Crystal & Space group & Case & Functional & Remark & Result & observed \\
\hline
ordered CsFe2Sb0.5P1.5 & Amm2 & - & r²SCAN & - & density of states within about 0.4 eV of the Fermi energy 0.864 states/eV per atom & - \\
palmierite-type Ba3Nb2O8 & R-3m & As substituting for O (2-fold site), 1 in 16 & DD-r2SCANH & - & theoretical largest energy gap near the Fermi level 2.708 eV; total spin magnetic moment of the cell 1 μ_B; maximum atom-resolved spin moment 0.373 μ_B & - \\
CaPtSn & P31m & Sn-site As (AsSn), 1 out of 9 & rev-vdW-DF2 & - & density of states within about 0.4 eV of the Fermi energy 0.476 states/eV per atom & - \\
Pd2Au6Al & C2/m & (100) slab, 21.1 Å slab & HSE & doubtful: it includes the strain energy of another functional's geometry & surface energy σ 0.97 J/m^2 & - \\
ordered Nb2Se0.75S0.25 & I4mm & - & r2SCAN+D3(BJ) & - & volume per atom 18.3 Å3/atom & - \\
Nb2SC MAX phase & - & (11-20) slab, 6.5 Å slab & GGA-PBEsol & - & density of states within about 0.2 eV of the Fermi energy 0.807 states/eV per atom & - \\
W2Rh3Zn & P4/mmm & - & DFT-LDA & - & density of states within about 0.4 eV of the Fermi energy 0.584 states/eV per atom & - \\
ThPo2Br2 & C2/m & (001) slab, 20.2 Å slab & BEEF-vdW & - & density of states within about 0.2 eV of the Fermi energy 0.213 states/eV per atom & - \\
ordered In0.2Al0.8P0.8As0.2 & Imm2 & - & r²SCAN & doubtful & electron effective mass 0.38 m_e & - \\
HfZrTi4N6 & P3m1 & neutral N interstitial (N(i)), 48-atom supercell & GGA-PBEsol & - & density of states within about 0.4 eV of the Fermi energy 0.364 states/eV per atom & - \\
La3Pt2NiIn3 & P-62m & - & GGA-PBEsol & - & volume per atom 22.6 Å3/atom & - \\
cubic Laves phase NbCr2 & - & Cr-site Hf (HfCr), x_Hf = 25% & HSE & - & density of states within about 0.4 eV of the Fermi energy 0.452 states/eV per atom & - \\
NbMoN & P4/nmm & (100) slab, 12.3 Å slab & optB88-vdW & - & density of states within about 0.2 eV of the Fermi energy 0.509 states/eV per atom & - \\
ordered SnSe0.5S0.5Te & Pm & - & HSE & doubtful: it includes the strain energy of another functional's geometry & E_mix (ref. SnSTe and SnSeTe, both P21/m) 1.505 meV/atom & - \\
RuNi3Al4 & P4/mmm & - & r2SCAN+rVV10 & - & density of states within about 0.2 eV of the Fermi energy 0.432 states/eV per atom & - \\
Ag2Al & Cm & neutral Ag vacancy (VAg) (site 3 of 4), 36-atom supercell & HISS & - & density of states within about 0.4 eV of the Fermi energy 0.235 states/eV per atom & - \\
Tl2GeSe3 & P-1 & - & r2SCAN+rVV10 & - & theoretical largest energy gap near the Fermi level 1.375 eV; theoretical energy gap between occupied and unoccupied states 1.375 eV & band gap 1.7 eV (triclinic) \\
SrPtAl6 & P4/mmm & Pd substituting for Pt, 1 in 4 & PET-OMat-S (machine-learned potential) & - & substitutional energy 0.72 eV & - \\
Mg4In5Ga & P-1 & - & r2SCAN+D3(BJ)-ATM & - & formation energy per atom -0.09 eV/atom & - \\
MgZrN2 & I41/amd & (110) slab, 11.0 Å slab & mTASK & - & theoretical E_g (direct) 1.777 eV & - \\
NbPdCu4 & F-43m & neutral Cu vacancy, 24-atom cell, from the pure elements & r²SCAN & - & E_form 0.89 eV & - \\
BaNi3 & R-3m & (11-20) surface, 10.2 Å film & GGA-PBEsol & - & workfunction 3.20 eV & - \\
CsHSe & P21/m & (110) slab, 10.8 Å slab & HSE & - & EA 1.26 eV & - \\
layered hexagonal MgMoN2 & - & - & HSE & doubtful: it includes the strain energy of another functional's geometry & formation energy per atom -0.93 eV/atom & - \\
Pd2Se3 & Pbcn & - & HSE & doubtful: it includes the strain energy of another functional's geometry & formation energy per atom -0.29 eV/atom & - \\
CuAsSe2 & Pnma & freestanding sheet, 1L & optB86b-vdW & - & workfunction 4.56 eV & - \\
Ag2RhCl6 & R-3 & neutral Ag vacancy (VAg), 36-atom supercell & r2SCAN+D3(BJ) & - & mean outward displacement of first-shell atoms from the defect site -0.003 Å; greatest distance moved by any host atom 0.526 Å & - \\
Zr6NbMoC8 & C2/m & P substituting for C (site 2 of 4), 1 in 24 & r2SCAN-L & doubtful: it includes the strain energy of another functional's geometry & substitutional energy 0.28 eV & - \\
Ba2Sr2S3O & I4/mmm & - & HSE & - & volume per atom 27.9 Å3/atom & - \\
Na2Te3Mo3O16 & C2 & neutral interstitial Li (Li(i)), 24-atom supercell & DD-RSH-CAM & doubtful: the result may have an error that comes from the set-up or the analysis & maximum atom-resolved spin moment 0.494 μ_B & - \\
ZrCu2In & - & (110) thin film, thickness ≈ 9 Å, Co substituted for the outermost Cu & r²SCAN & doubtful & maximum atom-resolved spin moment 1.583 μ_B & - \\
cinnabar-type HgSe & P3221 & B substituting for Hg, 1 in 12 & GGA-PBEsol & - & substitutional energy 1.48 eV & - \\